BaSm2PtO5 (P4/mbm, tetragonal) / HSE (remark: 4f levels left out) / calculated E_gap 3.89 eV
HO–Si(O)(O)–Si–H dimers at +0.5% strain / VASP (PBE, half hole) / ΔEB(Si 2p) of the left atom 2.80 eV / Si 2p CLS (right atom) 0.43 eV
(100)-oriented ordered Cs0.5Na0.5Pd2As2 surface (Amm2, orthorhombic) / RPBE / E_ads(O) from RPBE 0.37 eV
CrTiO5 (Cc, monoclinic) / r2SCAN+rVV10 / E_f -2.38 eV/atom
CN grafted onto the Si-polar (111) surface of 3C-SiC strained by +2.5% / VASP (PBE) (remark: counted from the hydrogen-terminated face) / surface stress increment -2.45 N/m
LaNiZn (P-62m, hexagonal) / r²SCAN / atomic volume 19.7 A^3/atom
(Mg, As) pair in the Ga30In6N36 host / VASP (PBE+U) / defect level above the VBM 0.6954 eV / log10 of the capture coefficient for holes -8.07 cm³/s / DLTS T_max 343 K / radiative capture coefficient Cn 0.465 10⁻¹³ cm³/s
BaTh2Pt3 (Cmcm) / GGA-PBE / E_f -1.07 eV/atom